Formula  Space group  System  Theory  Result
Hf₃Ta₄C₇  P1̄  -  PBEsol  density of states within about 0.4 eV of the Fermi level 0.269 states/eV per atom
TaSn3Te4S2Se2  Pm  -  rev-vdW-DF2  density of states within about 0.4 eV of the Fermi level 0.370 states/eV per atom; energy of mixing from TaSn3S6Se2 and TaSn3Te6Se2 in the Pm structure 6.470 meV/atom
Cr₅Te₄Se₄  C2/m  -  mBEEF  density of states within about 0.4 eV of the Fermi level 0.291 states/eV per atom; spin polarisation near the Fermi level 59.84 %; largest spin moment on one atom 3.198 μB
Mg₃Ni₄P₄  C2/m  Co-on-Ni substitution, 1 out of 12  PBEsol  density of states within about 0.4 eV of the Fermi level 0.424 states/eV per atom